Computed values

Q: What does r2SCAN meta-GGA give for K3BiO4 (P-1)?
A: The magnetic moment per atom is 0.00 μ_B/atom.

Q: What does r2SCAN meta-GGA give for ordered In₀.₅Al₀.₅Bi (I4̄2d)?
A: The rigidity modulus is 21 GPa and the Young's modulus is 54 GPa.

Q: What does r2SCAN meta-GGA give for CrB-type ThCo?
A: The rigidity modulus is 23 GPa and the Young's modulus is 63 GPa.

Task: estimate the r2SCAN meta-GGA result for Nd₂Co₁₃Ru₄ (R3m) (remark: 4f moments left out).
Answer: magnetic moment per atom 1.39 μ_B/atom

Q: What does r2SCAN meta-GGA give for Li5SnP3 (C2/c)?
A: The rigidity modulus is 34 GPa and the Young's modulus is 81 GPa.

Task: estimate the r2SCAN meta-GGA result for Pt₅Be₄Cd (P4/mmm).
Answer: rigidity modulus 88 GPa and Young's modulus 230 GPa

Task: estimate the r2SCAN meta-GGA result for LiCuO(001) (I4/mmm).
Answer: surface energy 0.56 J m⁻²

Q: What does r2SCAN meta-GGA give for Y₃Co₂Al₉ (Immm)?
A: The theoretical density is 4.18 g/cm³, the formation energy with respect to competing phases is 83 meV/atom, the cohesive energy is 4.34 eV atom⁻¹ and the DOS(EF) is 0.24 per eV per atom.